Computed values

| Formula | Case | Theory | Remark | Result |
|---|---|---|---|---|
| glassy InGaZnO4 | O atom (bonded to 1 In, 1 Ga and 1 Zn; to 1 In, 1 Ga and 2 Zn without the defect; 3.89 Å from the defect) at an O vacancy holding one H (charge -1; as H on metal; the missing O was bonded to 1 In, 1 Ga and 2 Zn; nearest metals Zn at 1.9 Å, Zn at 2.1 Å, In at 2.7 Å, Ga at 2.7 Å and Zn at 3.1 Å) | r2SCAN | such values missed their lab check; a learned potential made the glass; metals trap two of the electrons, and in HSE06 such forms are almost never as stable as charge +1 | quadrupole coupling C_Q of ¹⁷O 3.69 MHz; field-gradient asymmetry η 0.82 |
| amorphous Ga-Zn oxide (Ga:Zn = 1:1) | O atom (bonded to 1 Ga and 2 Zn; 1.93 Å from the defect) at interstitial H (charge -1; as a hydroxyl; nearest metals Ga at 2.3 Å, Zn at 2.5 Å, Zn at 2.8 Å, Zn at 2.9 Å and Zn at 3.0 Å) | r2SCAN | such values missed their lab check; a learned potential made the glass; metals trap two of the electrons, and in HSE06 such forms are almost never as stable as charge +1; includes a lasting rearrangement of the glass | quadrupole coupling C_Q of ¹⁷O 3.41 MHz; field-gradient asymmetry η 0.46 |
| a-In–Ga–Zn–O with cation ratio In:Ga:Zn = 4:1:1 | O atom (bonded to 4 In; 2.34 Å from the defect) at an O vacancy (charge +2; the missing O was bonded to 3 In and 1 Ga; nearest metals Ga at 1.6 Å, In at 2.1 Å, In at 2.5 Å, In at 2.8 Å and In at 3.3 Å) | HSE06 on r2SCAN geometries | such values missed their lab check; a learned potential made the glass | quadrupole coupling C_Q of ¹⁷O 2.25 MHz |
| non-crystalline Ga-Zn oxide of metal composition Ga:Zn = 2:1 | O atom (bonded to 2 Ga and 1 Zn at 1.87 to 2.08 Å) (the lower in coupling of 2 such), defect-free, melt-quenched sample 1 | r2SCAN | such values missed their lab check; a learned potential made the glass | quadrupole coupling C_Q of ¹⁷O 3.70 MHz; field-gradient asymmetry η 0.86 |
| amorphous In-Ga-Zn oxide (In:Ga:Zn = 2:1:2) | O atom (bonded to 2 Ga and 1 Zn; 3.55 Å from the defect) at an O vacancy (charge 0; the missing O was bonded to 1 In and 2 Ga; nearest metals Ga at 1.6 Å, Ga at 1.6 Å, In at 2.7 Å, Ga at 3.2 Å and Zn at 3.3 Å) | HSE06 on r2SCAN geometries | such values missed their lab check; a learned potential made the glass | quadrupole coupling C_Q of ¹⁷O 4.76 MHz |
| glassy In2O3 | O atom (bonded to 4 In; to 3 In without the defect; 2.96 Å from the defect) at an O vacancy holding one H (charge -1; as H on metal; the missing O was bonded to 3 In; nearest metals In at 2.1 Å, In at 2.4 Å, In at 2.5 Å, In at 3.2 Å and In at 3.6 Å) | HSE06 on r2SCAN geometries | such values missed their lab check; a learned potential made the glass; it may ionize in a larger cell; metals trap two of the electrons, and in HSE06 such forms are almost never as stable as charge +1; includes a lasting rearrangement of the glass | quadrupole coupling C_Q of ¹⁷O -4.53 MHz |
| a-In–Ga–Zn–O with cation ratio In:Ga:Zn = 1:1:2 | O atom (bonded to 1 In and 2 Zn; 2.61 Å from the defect) at an O vacancy holding two H (charge 0; as two H on metals; the missing O was bonded to 2 In and 2 Zn; nearest metals Zn at 2.1 Å, Zn at 2.2 Å, In at 2.2 Å, In at 2.5 Å and Zn at 3.5 Å) | LAK on r2SCAN geometries | such values missed their lab check; a learned potential made the glass | quadrupole coupling C_Q of ¹⁷O 3.46 MHz |
| a-In–Ga–Zn–O with cation ratio In:Ga:Zn = 1:3:2 | O atom (bonded to 2 Ga and 1 Zn; 2.86 Å from the defect) at an O vacancy holding two H (charge +2; as one H on metal and a hydroxyl; the missing O was bonded to 2 Ga and 1 Zn; nearest metals Ga at 1.9 Å, Ga at 2.0 Å, Zn at 2.9 Å, Ga at 3.3 Å and Ga at 3.3 Å) | r2SCAN | such values missed their lab check; a learned potential made the glass | quadrupole coupling C_Q of ¹⁷O 5.28 MHz; field-gradient asymmetry η 0.69 |
| a-In–Ga–Zn–O with cation ratio In:Ga:Zn = 2:1:1 | O atom (bonded to 3 In and 1 Ga at 1.88 to 2.65 Å), defect-free, melt-quenched sample 6 | r2SCAN with semicore states | such values missed their lab check; a learned potential made the glass | quadrupole coupling C_Q of ¹⁷O 2.83 MHz |
| non-crystalline In-Ga oxide of metal composition In:Ga = 3:1 | O atom (bonded to 3 In; 2.50 Å from the defect) at an O vacancy holding two H (charge 0; as two H on metals; the missing O was bonded to 1 In and 2 Ga; nearest metals Ga at 1.9 Å, Ga at 2.0 Å, In at 2.3 Å, In at 3.2 Å and Ga at 3.2 Å) | HSE06 on r2SCAN geometries | such values missed their lab check; a learned potential made the glass | quadrupole coupling C_Q of ¹⁷O 6.15 MHz |